With DFT (PBE), we obtain for anti-Th3P4-type La4Sb3 a D(E) averaged from about 0.4 eV below to about 0.4 eV above EF of 0.849 states/eV per atom.

With DFT (PBE), we obtain for PbCaTiRuO6 [I-4, no. 82] a D(E) averaged from about 0.4 eV below to about 0.4 eV above EF of 0.299 states/eV per atom, a spin polarization ratio near the Fermi energy of -58.83 % and a largest on-site spin moment of 1.361 Bohr magnetons.

With DFT (PBE), we obtain for a Sb-for-Ge substitution in A15 Nb3Ge (12.5% Sb) (remark: doubtful) a D(E) averaged from about 0.4 eV below to about 0.4 eV above EF of 0.953 states/eV per atom.

Calculations on a Ga-for-Si substitution (site 2 of 2) in PtPdSi2 [Pmn21, no. 31] (25% Ga) with LAK yield a D(E) averaged from about 0.4 eV below to about 0.4 eV above EF of 0.237 states/eV per atom.